Computed values

Q: What does PET-OMat-S+D3(BJ) (machine-learned potential) give for triclinic Li6Br2I3Cl in P1?
A: The Voigt–Reuss–Hill shear modulus is 6.10 GPa, the polycrystalline Young's modulus (Hill) is 16.67 GPa, the highest zone-center phonon frequency of the computed cell is 381.1 cm^-1, the ΔH_mix relative to Li3BrI2 (Imm2) and Li3BrCl2 (Imm2) is 6.302 meV atom⁻¹, the ν (Hill average) is 0.366 and the polycrystalline longitudinal elastic wave velocity v_l is 2.985 km/s.

Task: estimate the SevenNet-0 (machine-learned potential) result for Ca2Pb3O8 in C2/m.
Answer: Voigt–Reuss–Hill shear modulus 33.48 GPa, polycrystalline Young's modulus (Hill) 89.10 GPa, ν (Hill average) 0.330, polycrystalline longitudinal elastic wave velocity v_l 4.455 km/s, shear sound speed (polycrystalline) 2.242 km/s and Debye temperature Θ_D from the average sound velocity 297.6 K

Q: What does PET-OMAD-S (machine-learned potential) give for Cs2ZrCl6 in P-3m1?
A: The Voigt–Reuss–Hill shear modulus is 6.87 GPa, the polycrystalline Young's modulus (Hill) is 17.55 GPa, the c11 is 28.86 GPa, the c12 is 9.90 GPa, the c13 is 5.74 GPa and the c33 is 20.56 GPa.

Q: What does PET-OMat-S (machine-learned potential) give for orthorhombic SrAg2GaGe in Imm2?
A: The Voigt–Reuss–Hill shear modulus is 17.77 GPa, the polycrystalline Young's modulus (Hill) is 47.92 GPa, the ν (Hill average) is 0.348, the polycrystalline longitudinal elastic wave velocity v_l is 3.408 km/s, the shear sound speed (polycrystalline) is 1.645 km/s and the Debye temperature Θ_D from the average sound velocity is 194.9 K.